Simulation summary

Formula & System & Method & Remark & Result \\
\hline
amorphous In2O3 & In atom (bonded to 6 O; 3.53 Å from the defect) at an O vacancy (charge 0; the missing O was bonded to 4 In; nearest metals In at 2.0 Å, In at 2.2 Å, In at 2.5 Å, In at 2.5 Å and In at 3.4 Å) & DFT (r2SCAN) & such values missed their lab check, which had only other elements; a learned potential made the glass; it may ionize in a larger cell & indium-115 quadrupolar coupling C_Q -196 MHz; quadrupolar asymmetry 0.05 \\
amorphous In-Ga-O with In:Ga = 2:1 & Ga atom (bonded to 4 O; to 5 O without the defect; 2.08 Å from the defect) at an O vacancy (charge +2; the missing O was bonded to 2 In and 1 Ga; nearest metals Ga at 2.1 Å, In at 2.3 Å, In at 2.4 Å, In at 3.4 Å and In at 3.6 Å) & DFT (r2SCAN) & not checked against measurements; a learned potential made the glass; without the cell's charged background, about 0.2 eV higher per unit of positive charge; with the core hole its sign may differ & Ga 1s binding energy shift without final-state effects, relative to the Ga average in the defect-free film 0.30 eV; initial-state gallium 1s core-electron binding energy minus that of the same atom without the defect 0.17 eV \\
m-O2Zr & point defect Sc_{Zr}, charge 0, spin 1/2, about C1 symmetry, nucleus: Zr with 7 O at 2.04 to 2.24 Å, 2.17 Å from the atom with the most spin & PBEsol on HSE06 geometries & a lower, rearranged state exists & ⁹¹Zr nuclear quadrupole coupling constant (NQCC) 6.80 MHz; local spin population from Voronoi analysis -0.012 electrons \\
gas-phase abstraction Rh(EtCp)(chd) + CH3 → Rh(cyclo[CH2CHCHCHCHCH])(EtCp) + CH4 & chd: 1,3-cyclohexadiene & PW6B95-D3(BJ)//ωB97X-D3(BJ) & the same calculation in ωB97M-V missed its lab check on transition metals' reaction enthalpies & heat of reaction ΔH at 298 K -107.4 kJ/mol \\